Calculated properties

MgSnSb2 (No. 122) by r2SCAN+rVV10 -> area fraction of {001} facets in the Wulff shape 0.0 %
Li2ZnSnTe4 (No. 121) by r2SCAN+rVV10 (remark: with most of the surface rearranged) -> area fraction of {001} facets in the Wulff shape 11.4 %